First-principles data

crystal; space group; case; method; remark; result
orthorhombic MgCdZn2O4; Amm2; -; DFT (PBEsol); -; mean atomic volume 13.5 Å3/atom
rhombohedral HfZr4CN4; R-3m; biaxially strained by +2% in the (11-20) plane; MACE-MPA-0 (machine-learned potential); -; "elastic strain energy 14.53 meV/atom; half-trace of the in-plane stress tensor (compression negative) 9.172 GPa"
tetragonal AgLiMnS2; I-4m2; -; PET-OMat-S (machine-learned potential); not the ground state; formation energy -0.42 eV atom⁻¹
tetragonal Sr2HfMnO6; P4/mmm; starting symmetry: Pmmm; DFT (PBEsol); -; magnetic moment 0.30 μ_B/atom